Calculated properties

When Mn2SiB2 (Cmmm) is calculated with PBEsol+DMFT at 600 K with a fixed double counting, paramagnetic, the gap in the paramagnetic DMFT spectral function is 0.0 eV, the DMFT mass enhancement is 2.67, the Sommerfeld coefficient γ per formula unit from DMFT is 47.0 mJ/(mol K²), the maximum instantaneous local moment along a single axis (DMFT) is 2.10 μ_B and the maximum persistent local moment μ$_{loc}$ (one Cartesian component, paramagnetic DMFT) is 0.98 μ_B. When GaGe2Sb (I-42d) is calculated with r2SCAN+rVV10, the density ρ is 5.44 g cm⁻³, the E$_{hull}$ (compound itself excluded from the hull) is 111 meV atom⁻¹ and the E$_{coh}$ is 3.48 eV atom⁻¹. When the (110) surface of V3Ga2N (P4132) is calculated with r²SCAN, the surface energy γ is 1.86 J/m2. When spinel MnO$_{4}$Rh$_{2}$ is calculated with r²SCAN, the bulk modulus K is 190 GPa.